Computed values

Ge2 O6 Zr1 in P-31m, trigonal by r²SCAN (remark: doubtful) => electron band mass 0.91 m0
half-Heusler ZrCoBi, uniaxially strained by -2% along [110] by PET-MAD-S 1.6 (machine-learned potential) => volume per atom 19.5 Å³ per atom
Al2 Mo3 Ta1 Ti2 in C2, monoclinic by GGA-PBEsol (remark: doubtful) => ρ(300 K) 156.6 μΩ-cm
Mg1 O6 Sn1 Y2 in R-3, rhombohedral by LDA => electron band mass 0.45 m0
Lu1 O8 Sc1 V2 in I-4m2, tetragonal by HSE06+BSE (remark: doubtful) => lowest direct exciton binding energy 0.758 eV, BSE refractive index at 589 nm 2.241
Zr2PdAl3 in R-3m, +1.5% uniaxial strain along [1-100] by r²SCAN => cell parameter a 5.402 Å, lattice parameter c 12.56 Å, density 5.853 g/cm^3, average nearest-neighbor distance ⟨d_NN⟩ 2.749 Å, shortest bond length from Al to its first coordination sphere 2.603 Å, distance from aluminum to the furthest atom in its first coordination sphere 2.701 Å
HfCoNiSi3 in R3m, at 8 GPa by HSE => calculated electronic band gap 0.00 eV
tetrafluorogermane in I-43m, cubic, pressurized to 4 GPa by vdW-DF-cx (remark: without LO-TO splitting) => highest optical phonon frequency at Γ 708 cm⁻¹
KAlSiO4 in I-4, +3.6% biaxial strain in the (110) plane by r2SCAN+D4 => lowest zone-centre optic mode frequency (negative when imaginary) 59.62 cm⁻¹, average ε_∞ 2.238, isotropically averaged refractive index n(λ → ∞) 1.496; vs experiment: unstrained KAlSiO4 (kalsilite, P63): refractive index = 1.542 (at 589 nm)
Pt1 S3 Se1 Sn1 in Cm, monoclinic by r2SCAN+rVV10 => E_f -0.52 eV per atom
Cd1 Hg1 Mg2 Se4 in I-42m, tetragonal by LAK (remark: doubtful: it includes the strain energy of another functional's geometry) => E_f -0.92 eV per atom
Ca4 Cl5 P1 in C2/m, monoclinic, same cell size and shape as Ca4PBr5 by r²SCAN => total (electronic + ionic) dielectric constant 9.0